Calculated properties

Task: estimate the r²SCAN+rVV10 result for Cr$_{3}$VTe$_{8}$ in P$\bar{1}$, no. 2.
Answer: states at Fermi level with spin-orbit coupling 0.42 per eV per atom

Q: What does r²SCAN+rVV10 give for Ba$_{2}$AsTe$_{4}$ in P2$_{1}$/m, no. 11?
A: The states at Fermi level with spin-orbit coupling is 0.17 per eV per atom.

Task: estimate the r2SCAN meta-GGA result for AgAuIn$_{4}$ in P4/mmm, no. 123.
Answer: states at Fermi level with spin-orbit coupling 0.33 per eV per atom

Q: What does r²SCAN+U give for CaBiCr$_{2}$O$_{6}$ in Pmn2$_{1}$, no. 31?
A: The states at Fermi level with spin-orbit coupling is 0.16 per eV per atom.

Task: estimate the r2SCAN meta-GGA result for Ca$_{2}$Ir$_{12}$Si$_{7}$ in P$\bar{6}$, no. 174.
Answer: states at Fermi level with spin-orbit coupling 0.30 per eV per atom and cohesive energy with spin-orbit coupling 6.16 eV/atom

Task: estimate the r2SCAN meta-GGA result for VPtB in Cmcm, no. 63.
Answer: states at Fermi level with spin-orbit coupling 0.57 per eV per atom and cohesive energy with spin-orbit coupling 5.98 eV/atom

Task: estimate the r²SCAN+rVV10 result for Ag$_{3}$BiBr$_{2}$Cl$_{6}$ in C2/m, no. 12.
Answer: states at Fermi level with spin-orbit coupling 0.33 per eV per atom

Task: estimate the r2SCAN meta-GGA result for Hf2ZrZn in P2/m.
Answer: states at Fermi level with spin-orbit coupling 0.58 per eV per atom and cohesive energy with spin-orbit coupling 4.91 eV/atom

Task: estimate the r2SCAN meta-GGA result for CrU$_{2}$N$_{3}$ in Immm, no. 71.
Answer: states at Fermi level with spin-orbit coupling 0.75 per eV per atom

Task: estimate the r2SCAN meta-GGA result for A15 Zr$_{3}$Au.
Answer: states at Fermi level with spin-orbit coupling 0.91 per eV per atom

Task: estimate the r2SCAN meta-GGA result for FeRhIr2 in P4/mmm.
Answer: states at Fermi level with spin-orbit coupling 0.91 per eV per atom and cohesive energy with spin-orbit coupling 5.74 eV/atom

Q: What does r2SCAN meta-GGA give for Ag$_{2}$AuZn$_{3}$ in Fmmm, no. 69?
A: The states at Fermi level with spin-orbit coupling is 0.21 per eV per atom.

Task: estimate the r²SCAN+rVV10 result for La4ScTe5 in I4/mmm.
Answer: states at Fermi level with spin-orbit coupling 0.70 per eV per atom

Q: What does r²SCAN+rVV10 give for SrSbAs in P2$_{1}$/m, no. 11?
A: The states at Fermi level with spin-orbit coupling is 0.02 per eV per atom.

Q: What does r²SCAN+rVV10 give for BaCuSb$_{2}$ in Cmcm, no. 63?
A: The states at Fermi level with spin-orbit coupling is 0.28 per eV per atom.

Q: What does r2SCAN meta-GGA give for ScTiRhPt in F$\bar{4}$3m, no. 216?
A: The states at Fermi level with spin-orbit coupling is 0.97 per eV per atom and the cohesive energy with spin-orbit coupling is 5.71 eV/atom.

Task: estimate the r2SCAN meta-GGA result for CaTaGe$_{3}$ in P6$_{3}$/mmc, no. 194.
Answer: states at Fermi level with spin-orbit coupling 0.23 per eV per atom

Task: estimate the r2SCAN meta-GGA result for TiIr$_{2}$Ga$_{2}$ in Pmmn, no. 59.
Answer: states at Fermi level with spin-orbit coupling 0.43 per eV per atom

Q: What does r2SCAN meta-GGA give for TaFePd$_{6}$ in P4/mmm, no. 123?
A: The states at Fermi level with spin-orbit coupling is 0.35 per eV per atom.

Task: estimate the r2SCAN meta-GGA result for HfNiIr in Cmcm, no. 63.
Answer: states at Fermi level with spin-orbit coupling 0.57 per eV per atom and cohesive energy with spin-orbit coupling 6.36 eV/atom

Task: estimate the r2SCAN meta-GGA result for Ca$_{4}$MnTa$_{3}$N$_{8}$ in R$\bar{3}$m, no. 166.
Answer: states at Fermi level with spin-orbit coupling 0.25 per eV per atom and cohesive energy with spin-orbit coupling 5.85 eV/atom

Q: What does r2SCAN meta-GGA give for Hf$_{2}$TiNi$_{3}$PdAs$_{4}$ in Pm, no. 6?
A: The states at Fermi level with spin-orbit coupling is 0.13 per eV per atom.

Q: What does r2SCAN meta-GGA give for Ta4NiGe in I422?
A: The states at Fermi level with spin-orbit coupling is 0.49 per eV per atom.

Task: estimate the r2SCAN meta-GGA result for Mg$_{5}$Rh$_{6}$Sb in Immm, no. 71.
Answer: states at Fermi level with spin-orbit coupling 0.31 per eV per atom